With DFT (r2SCAN), we obtain for Au2YSi2 (P4/nmm) a density of states at the Fermi level of 0.28 per eV per atom.
Calculations on Pd3Sn2Ge (P21/m) with DFT (r2SCAN) yield a density of states at the Fermi level of 0.32 per eV per atom.